Compound, Symmetry, Method, Formation energy [eV/atom]
Mg4S2SeTe, R3m, GGA-PBEsol, -1.20